Q: What does GGA-PBE give for Be₂IrPt in Fm3̄m, no. 225?
A: The heat of formation is -0.70 eV per atom.

Task: estimate the r²SCAN result for GeHfSe in P4/nmm, no. 129 (face: (0 0 1)).
Answer: {001} Wulff area fraction 64 %